Computed values

Ni substituting for Si in Ba3SiO5 in I4/mcm (1 in 4) was studied in DFT-r2SCAN, where its net spin moment of the cell equals 4 μB and its largest spin moment on one atom equals 1.986 μB.
Within r²SCAN+rVV10, neutral Fe on the La site (Fe_La) in rhombohedral La₂FeSnO₆ in No. 148 (periodic cell with 40 atoms) (remark: not the ground state) is found to have a net spin moment of the cell of 21 μB.
Within DFT-PBEsol, Cr substituting for Ag (Cr_Ag) in stannite-type AZTS (with 25% chromium) (remark: doubtful: the moment doesn't fit the electron count, so bands are partly filled on this k-mesh) is found to have a net spin moment of the cell of 4.543 μB and a largest spin moment on one atom of 3.410 μB.
A neutral Cl monovacancy (V_Cl) in tetragonal Cs₂RuCl₂Br₄ in No. 139 (periodic cell with 36 atoms) was studied in HSE12s, where its net spin moment of the cell equals 9 μB and its largest spin moment on one atom equals 2.319 μB.
Cr substituting for Mg (Cr_Mg) in antifluorite dimagnesium germanide in No. 225 (1-in-32 replacement) was studied in DFT (LDA), where its net spin moment of the cell equals 4.002 μB and its largest spin moment on one atom equals 3.565 μB.
N substituting for O (N_O) (site 5 of 5) in triclinic Co₂B₂O₅ (cobalt pyroborate) in No. 2 (1-in-20 replacement) was studied in DFT-PBEsol (remark: doubtful: it relaxed to a cell whose proportions differ from the given one's by over 8%), where its net spin moment of the cell equals 23 μB and its largest spin moment on one atom equals 2.542 μB.
Within DFT-HSE06, P substituting for vanadium (P_V) (site 1 of 3) in monoclinic V₅S₈ (pentavanadium octasulfide) in No. 12 (with 20% phosphorus) is found to have a net spin moment of the cell of 7 μB and a largest spin moment on one atom of 1.782 μB.
cubic TaCo₂ in No. 227 was studied in MGGAC (remark: doubtful), where its net spin moment of the cell equals 24.61 μB.
Within LAK, a neutral Fe monovacancy (V_Fe) in calcite-type iron(III) borate (periodic cell with 40 atoms) is found to have a net spin moment of the cell of 2 μB and a largest spin moment on one atom of 4.163 μB.
Within PBEsol+SOC, a neutral Ge monovacancy (V_Ge) (site 1 of 3) in gamma-lead tetragermanate (periodic cell with 28 atoms) (remark: doubtful) is found to have a net spin moment of the cell of 0.126 μB and a largest spin moment on one atom of 0.029 μB.
Within DFT-HSE06, N substituting for O (N_O) in trigonal BaZnOS (barium zinc oxysulfide) in No. 156 (1-in-9 replacement) is found to have a net spin moment of the cell of 1 μB and a largest spin moment on one atom of 0.584 μB.
A neutral Si monovacancy (V_Si) in hexagonal Ge₃SiC₄ in No. 187 (periodic cell with 32 atoms) was studied in r²SCAN+rVV10, where its net spin moment of the cell equals 0.000 μB and its largest spin moment on one atom equals 0.000 μB.
Within DFT-r2SCAN, S substituting for O (S_O) (site 2 of 3) in monoclinic K₆Fe₂O₅ in No. 8 (1-in-10 replacement) is found to have a net spin moment of the cell of 0.000 μB and a largest spin moment on one atom of 3.284 μB.
Pb substituting for Sb in a sheet of CoSb2O3Br2 (25% Pb) was studied in DFT-PBEsol (remark: not the ground state), where its net spin moment of the cell equals 7 μB and its largest spin moment on one atom equals 2.559 μB.
Within EV93, F substituting for O in CaWO4 in I41/amd (1 in 24) is found to have a net spin moment of the cell of 1.001 μB.
Within DFT-r2SCAN, Ru substituting for Zr in monoclinic ZrO2 in P21/c (25% Ru) is found to have a net spin moment of the cell of 2 μB and a largest spin moment on one atom of 1.255 μB.